DFT results

At the DFT-r2SCAN level, tetragonal ZnRu9Fe2 (space group P4/mmm) (remark: doubtful) shows a density of states within about 0.4 eV of the Fermi level of 1.042 states/eV per atom, a spin polarisation near the Fermi level of 11.51 % and a largest spin moment on one atom of 2.663 μB.